crystal; symmetry; system; functional; computed band gap E_g [eV]; expt.
Ba4Mo3O12(AsO4); C2, No. 5; -; HSE06 hybrid DFT; 0.76; -
Zr3SiB5; P-3m1; -; r2SCAN meta-GGA; 0.00; -
LaYO3; R3c, No. 161; -; HSEsol; 5.71; -
Bi2Si2O7; P-1, No. 2; no spin; B3LYP; 5.10; -
Cu3NiO6; Cmmm, No. 65; -; r2SCAN meta-GGA; 0.00; -
RbSnGeSiP3; Pnma, No. 62; -; HSE06 hybrid DFT; 1.78; -
GaAlSeS; P6_3mc, No. 186; -; r2SCAN meta-GGA; 1.78; -
Cs3BP2; C2/c; -; HSEsol; 2.46; -
KInTe2; I-42d; -; r2SCAN+rVV10; 1.54; -
Ba2ZnGaAsO3; P2_1/c, No. 14; -; an optimally tuned hybrid with spin-orbit coupling; 1.47; -
CdP2; Pna21; -; r2SCAN+rVV10; 1.59; CdP2 (phase not stated): band gap = 2.02 eV
ordered Ga1.125Al0.875O3; Pm, No. 6; -; r2SCAN meta-GGA; 3.85; -
MgGa2SnN4; I-4; -; HSE06 hybrid DFT; 2.39; -
Ba10In12OSe9; Cm, No. 8; -; HSE06 hybrid DFT; 0.00; -
BiSbO3; Pnma; -; G0W0 with spin-orbit coupling; 3.65; -
scheelite-type HfSiO4; I41/a; -; G0W0 with spin-orbit coupling; 7.53; HfSiO4 (amorphous): band gap = 6.0 eV